First-principles data

crystal; symmetry; system; functional; remark; result; experiment
In3AlNP3; P3m1; -; GFN1-xTB (tight binding); -; mean atomic volume 23 Å^3/atom; -
ordered TaMn2Ge0.5Si0.5; P4/mmm; -; DFT (r2SCAN); "doubtful: it relaxed to a cell whose proportions differ from the given one's by over 8%; without LO-TO splitting"; maximum zone-center phonon frequency (no LO-TO splitting) 322 cm^-1; -
W2MoSe6; P-6m2; at 1 GPa; r2SCAN+D3(BJ); -; mean atomic volume 21 Å^3/atom; -
Cu2HgTiS4; I-42m; -; DFT (r2SCAN); -; formation enthalpy -0.7 eV/atom; -
SnSi7C3Ge5; R3m; +0.75% shear strain between [1-100] and [11-20]; hybrid DFT (HSE06); -; "average DOS within approximately ±0.4 eV of the Fermi level 0.048 states/eV per atom; elastic strain energy 0.199 meV per atom; shear stress τ 0.480 GPa"; -
Cs2KHfOF5; I4mm; -; DFT (r2SCAN); doubtful: two programs disagree under PBEsol; harmonic average of the effective mass of holes over crystal directions 3.505 m0; -
NbMoSi3C5; P3m1; -; vdW-DF-C09; -; theoretical bandgap energy 0.0 eV; -
Ca5PdCu4; P4/mmm; -; OFR2; doubtful: it includes the strain energy of another functional's geometry; formation enthalpy -0.1 eV/atom; -
PdPt4Ni3; I4/mmm; +1.5% biaxial strain in the (110) plane; DFT (PBEsol); -; mean atomic volume 14 Å^3/atom; -
Nb3Co4Ge4; Immm; -; SevenNet-l3i5 (machine-learned potential); -; K0 196 GPa; -
Ba2SrIn2As4; C2/m; +2.4% biaxial strain in the (001) plane; DFT (r2SCAN); -; theoretical direct band gap 0.315 eV; -
layered lithium nickel dioxide; R-3m; at 2 GPa; DFT (PBEsol); -; magnetic moment 0.2 μ_B/atom; -
LaLuCl2Br4; C2; -; HSE06+D3; -; theoretical direct band gap 5.449 eV; -
RuCo4Cu4; I4/mmm; -; r2SCAN+rVV10; -; "average DOS within approximately ±0.2 eV of the Fermi level 0.731 states/eV per atom; spin polarization ratio near the Fermi energy -56.18 %; maximum local spin moment 2.003 μB"; -
BaBe2CdB2O6F2; P-3; -; PET-OMat-S (machine-learned potential); without LO-TO splitting; maximum zone-center phonon frequency (no LO-TO splitting) 1214 cm^-1; -
K2CdGe; Cmcm; -; DFT-LDA; -; formation enthalpy -0.2 eV/atom; -
Li2TiBr6; P-31m; -; HSE06+D3(BJ); -; "theoretical direct band gap 2.584 eV; harmonic average of the effective mass of holes over crystal directions 0.851 m0"; -
RePt5; P-62m; -; PET-OMAD-S (machine-learned potential); -; frequency of the lowest Γ-point optical mode (negative values denote imaginary frequencies) 73.78 cm^-1; -
Gd2Ni2In; P4/mbm; -; DFT (PBEsol); -; magnetic moment 2.8 μ_B/atom; -
ordered InAs0.875Sb0.125; P-4m2; +3.6% biaxial strain in the (001) plane; GFN1-xTB (tight binding); -; "elastic strain energy 7.838 meV per atom; ⟨σ∥⟩ (tension positive) 1.207 GPa"; -
Ta12IrRh3; Fm-3; -; DFT (r2SCAN); -; average DOS within approximately ±0.4 eV of the Fermi level 0.561 states/eV per atom; -
Pb3HgTe4; P4/mmm; at 6 GPa; vdW-DF-cx; -; mean atomic volume 29 Å^3/atom; -
SbNi2GaO6; R3; -; DFT-LDA; -; theoretical bandgap energy 0.0 eV; -
Mg2NiSe4; Imma; -; DFT-LDA; -; mean atomic volume 21 Å^3/atom; -
OCl2; I4_1/amd; at 2 GPa; GLLB-SC; doubtful; harmonic average of the effective mass of holes over crystal directions 2.648 m0; -
VNbO4; Cmm2; spins up-up-down; hybrid DFT (HSE06); -; magnetic moment 0.1 μ_B/atom; -
SrIr2P2; I4/mmm; +1.5% uniaxial strain along [110]; DFT (r2SCAN); -; mean lateral strain ε_lat -0.388 %; -
TiSn2Pt2Se10; P3m1; +1.2% uniaxial strain along [1-100]; rev-vdW-DF2; -; mean atomic volume 23 Å^3/atom; -
strontium nitride iodide; R-3m; -; DFT (r2SCAN); -; me* 0.51 m0; -
Cd2HgSnTe4; P1; -; DFT-LDA; -; mean atomic volume 32 Å^3/atom; -
carborundum; P3m1; +1.5% shear strain between [11-20] and [0001]; SCAN0; -; "theoretical direct band gap 4.870 eV; median of the optical transition energies 9.712 eV"; unstrained SiC (cubic, F-43m): smallest direct gap 6.0 eV (300 K)
TiNb4C4; I4/m; -1% uniaxial strain along [110]; HLE17; -; average DOS within approximately ±0.2 eV of the Fermi level 0.452 states/eV per atom; -